Computed values

YTi2N3 (space group I4/mmm), at 6 GPa
functional: DFT-LDA
mean density of states in a window of roughly ±0.2 eV centred on E_F: 0.380 states/eV per atom

Ta5Pd2 (space group I4/mmm)
functional: DFT-LDA
mean density of states in a window of roughly ±0.2 eV centred on E_F: 0.841 states/eV per atom

AuAg (space group P4/nmm)
functional: LAK
mean density of states in a window of roughly ±0.2 eV centred on E_F: 0.285 states/eV per atom

TaNbSi2C4 (space group P3m1), -1.5% biaxial strain in the (10-10) plane
functional: HSE12s
mean density of states in a window of roughly ±0.2 eV centred on E_F: 0.289 states/eV per atom
strain-induced change in total energy: 8.044 meV atom⁻¹
mean biaxial stress (tension positive): -7.287 GPa

Sn2Co2Sr (space group I4/mmm)
functional: DFT-LDA
mean density of states in a window of roughly ±0.2 eV centred on E_F: 0.753 states/eV per atom

Al4RhCaSi2 (space group P4/mmm)
functional: MS2
mean density of states in a window of roughly ±0.2 eV centred on E_F: 0.174 states/eV per atom

CaMn2P2 (space group P-3m1)
functional: DFT-LDA
mean density of states in a window of roughly ±0.2 eV centred on E_F: 0.622 states/eV per atom
spin polarization near the Fermi level: 15.54 %
largest single-site spin moment (m_max): 1.895 μ_B

PbCdAg2S2Se2 (space group Fmm2), shear strain of +1.2% between the [100] and [010] directions
functional: MS2
mean density of states in a window of roughly ±0.2 eV centred on E_F: 0.089 states/eV per atom